Simulation summary

As on O's site in monoclinic ZrO2 (space group P21/c) (charge -1, on the O site with 3 Zr at 2.05 to 2.16 Å, atom: Zr with 6 O at 2.07 to 2.35 Å and 1 As at 2.47 Å, 2.5 Å from the defect) was studied in r2SCAN, where its Zr Bader charge q (ground state) equals 2.42 e and its Δq_Bader(Zr) relative to the pristine bulk equals -0.24 e.